IrRhZnSi (F-43m, no. 216), (110) surface plane, film thickness 4.2 Å by GGA-PBEsol -> work function φ 5.0 eV